The band of the antisymmetric Si-N stretch of N bonded to Hf and two Si (one mode per cell) at the reacting site after the step N-H* + Hf(OMe)4 → N-Hf(OMe)3* + MeOH on β-Si3N4(0001) with 6.0 NH2 and 6.0 NH per nm² (1.5 nm² cell) was studied in r²SCAN+rVV10 (remark: not checked against measurements; the product may have lower forms), where its integrated IR absorption intensity per cell, polarised along the surface normal equals 52 km/mol.
The band of the antisymmetric deformation of GeH3 bonded to Ge (mixed with the antisymmetric deformation of GeH3 bonded to Si; 3 modes per cell) at the reacting site after the step Ge2H6(g) → GeH3* + GeH3* (at neighbouring atoms of two dimers in one row (bare Si and bare Ge)) on otherwise hydrogen-saturated 2×1 silicon (001) surface (2.4 nm² cell) was studied in r²SCAN+rVV10 (remark: not checked against measurements; this method's intensities are noisy on Si and Ge, and weak ones by twofold or more; the product may have lower forms), where its integrated IR absorption intensity per cell, polarised along the surface normal equals 3.2 km/mol.
Within rev-vdW-DF2, the band of the antisymmetric Si-C stretch of CH3 bonded to Si (mixed with the rock of CH3 bonded to Si; motion of the slab's own bonds; the lower in wavenumber of 2 such; one mode per cell) at the reacting site after the step N-H* + SiMe3(NMe2) → N-SiMe3* + HNMe2 on (101) facet of SiO2 (α-cristobalite) terminated by NH2 at an areal density of 4.9 nm⁻² (1.6 nm² cell) (remark: not checked against measurements; one of several forms of this termination; the product may have lower forms; less sure, as it couples to atoms that were held) is found to have an integrated IR absorption intensity per cell, polarised along the surface normal of 0.2 km/mol.
Within PBEsol, the band of the in-plane vibration of H bonded to three Mo (mixed with the up-and-down vibration of H bonded to three Mo; the lower in wavenumber of 2 such; one mode per cell) at the reacting site before the step Cl* + H* → HCl (earlier: HCl dissociates at a bond to H) on adsorbate-free Mo(110) (1.1 nm² cell) (remark: not checked against measurements) is found to have an integrated IR absorption intensity per cell, polarised along the surface normal of 0.4 km/mol.